First-principles data

| Formula | Space group | Theory | Remark | Result |
|---|---|---|---|---|
| (01-12) trigonal Na4Ti5O12 surface | P-3, #147 | r2SCAN meta-GGA | - | adsorption energy of H2O on a metal or metalloid ion -0.86 eV; adsorption energy of CO on a metal or metalloid ion -0.20 eV; adsorption energy of CO on a metal or metalloid ion less that of H2O 0.65 eV |
| (110) tetragonal Bi2NiO6 surface | P42/mnm, #136 | r2SCAN+U | with the H2O split | adsorption energy of H2O on a metal or metalloid ion -1.81 eV; adsorption energy of CO on a metal or metalloid ion less that of H2O 1.38 eV |